HSE predicts that Zn4Hg2InCd5S12 (Cm) (closely spaced dopants) (remark: doubtful: it includes the strain energy of another functional's geometry) has a pair interaction energy (negative = attractive) of 0.331 eV.

mBEEF predicts that Ir-site Au (site 1 of 2) in Al16Ir7Ti6 (Fm-3m) (1 in every 7 substituted) has an average DOS within approximately ±0.4 eV of the Fermi level of 0.390 states/eV per atom.